| Compound | Space group | Case | Functional | Remark | Photon energy at which absorption reaches 1 per μm [eV] |
|---|---|---|---|---|---|
| LiLuGe$_2$O$_6$ | P$\bar{3}$1c, #163 | gap: HSE06, wavelength: 589, thickness: 500 | r2SCAN with independent particles and HSE06's gap, where absorption reaches 1 per μm | by direct transitions alone, 0.22 eV above the indirect gap | 6.34 |
| Lu3TeS2Br3 | P21/m | gap: HSE06, wavelength: 589, thickness: 500 | r2SCAN+D4 with independent particles and HSE06's gap, where absorption reaches 1 per μm | by direct transitions alone, 0.52 eV above the indirect gap | 2.75 |
| Na3PSe4 | P-421c | gap: G0W0, wavelength: 365, thickness: 500 | r2SCAN with independent particles and G0W0's gap, where absorption reaches 1 per μm | 1.07 eV above the gap | 4.05 |
| LiReO4 | P3121 | gap: HSE06, wavelength: 589, thickness: 500 | r2SCAN with independent particles and HSE06's gap, where absorption reaches 1 per μm | - | 6.00 |
| LiMnF$_4$ | P1, #1 | gap: HSE06, wavelength: 589, thickness: 500 | r2SCAN+U with independent particles and HSE06's gap, where absorption reaches 1 per μm | by direct transitions alone, 0.90 eV above the indirect gap | 4.13 |
| Ni$_7$O$_8$ | Fm$\bar{3}$m, #225 | gap: HSE06, wavelength: 589, thickness: 500 | r2SCAN+U with independent particles and HSE06's gap, where absorption reaches 1 per μm | by direct transitions alone, 0.36 eV above the indirect gap | 2.87 |
| ZnPdTeO6 | P312 | gap: HSE06, wavelength: 589, thickness: 500 | r2SCAN with independent particles and HSE06's gap, where absorption reaches 1 per μm | by direct transitions alone, 0.36 eV above the indirect gap | 3.51 |
| ZnMn4O5 | I-4 | gap: HSE06, wavelength: 589, thickness: 500 | r2SCAN+U with independent particles and HSE06's gap, where absorption reaches 1 per μm | by direct transitions alone, 0.13 eV above the indirect gap | 1.95 |